DFT results

- BeAg2TiS4 [#121]: HSE06 hybrid DFT (remark: without LO-TO splitting) top zone-centre optical mode 486 cm^-1
- Ba2Sr3Pd [#71], (001) in-plane biaxial strain of -2.4%, no out-of-plane cell relaxation: PET-OMAD-S (machine-learned potential) (remark: without LO-TO splitting) top zone-centre optical mode 155 cm^-1
- BaSrHgSb2 [#36]: MACE-MPA-0 (machine-learned potential) (remark: without LO-TO splitting) top zone-centre optical mode 137 cm^-1
- Sr4ZnCdBi4 [#8], +2.4% (001) biaxial strain: r2SCAN meta-GGA (remark: without LO-TO splitting) top zone-centre optical mode 151 cm^-1
- CaAgZnSi2 [I-4m2], +1.5% biaxial strain in the (001) plane: DFT-LDA (remark: without LO-TO splitting) top zone-centre optical mode 469 cm^-1
- RuCuSn [#129]: DFT (PBEsol) (remark: without LO-TO splitting) top zone-centre optical mode 213 cm^-1
- CsPbBiBr6 [#149]: DFT-LDA (remark: doubtful: it relaxed to a cell whose proportions differ from the given one's by over 8%; without LO-TO splitting) top zone-centre optical mode 152 cm^-1
- NaAlTe2 [#166]: DFT (PBEsol) (remark: without LO-TO splitting) top zone-centre optical mode 314 cm^-1
- CaLa2Ga3 [#123], uniaxially strained by -2.4% along [001]: DFT (PBEsol) (remark: without LO-TO splitting) top zone-centre optical mode 183 cm^-1
- HgBr2 [P3m1]: DFT-LDA (remark: without LO-TO splitting) top zone-centre optical mode 152 cm^-1
- TaRu3Co2 [P-6m2]: SevenNet-0 (machine-learned potential) (remark: without LO-TO splitting) top zone-centre optical mode 262 cm^-1
- RbK2InCl4 [#10]: HSE06 hybrid DFT (remark: without LO-TO splitting) top zone-centre optical mode 145 cm^-1